Calculated properties

Q: What does harmonic transition-state theory on RPBE//rev-vdW-DF2 give for the reaction N2H4* → NH2NH* + H* on Ru(10-15) precovered with 1.8 (EtCp) per nm² (1.69 nm² cell)?
A: The log10 of the forward rate constant in s⁻¹ at 200 °C is 6.6, the log10 of the forward rate constant in s⁻¹ at 300 °C is 7.8, the log10 of the forward rate constant in s⁻¹ at 400 °C is 8.6 and the log₁₀(k_−1/s⁻¹), reverse step, per site with θ = 1 for each reacting adsorbate, T = 300 °C is 1.9.

Q: What does harmonic transition-state theory on r2SCAN+rVV10//rev-vdW-DF2 give for the reaction Rh(hfac)(CO)2* → Rh(CO)2* + hfac* on Rh(211) precovered with 11.2 B per nm² (1.78 nm² cell, hfac: hexafluoroacetylacetonate) (remark: the same calculation in rev-vdW-DF2 missed its lab check on clean surfaces' barriers; the surface itself rearranges; DFT didn't follow the whole path; the slab's lower magnetic state isn't used; may be too fast, as any rise to the separated fragments isn't counted)?
A: The log10 of the forward rate constant in s⁻¹ at 200 °C is 4.3, the log10 of the forward rate constant in s⁻¹ at 300 °C is 5.8, the log10 of the forward rate constant in s⁻¹ at 400 °C is 7.0 and the log10 of the reaction probability per incident gas molecule at 300 °C is 0.0.

Q: What does harmonic transition-state theory on RPBE//rev-vdW-DF2 give for the H-transfer step from adsorbed CH2CHCHCH to the Ir(100) surface, CH2CHCHCH* → CH2CHCCH* + H*?
A: The log10 of the forward rate constant in s⁻¹ at 200 °C is 9.9, the log10 of the forward rate constant in s⁻¹ at 300 °C is 10.4, the log10 of the forward rate constant in s⁻¹ at 400 °C is 10.8 and the log₁₀(k_−1/s⁻¹), reverse step, per site with θ = 1 for each reacting adsorbate, T = 300 °C is 6.7.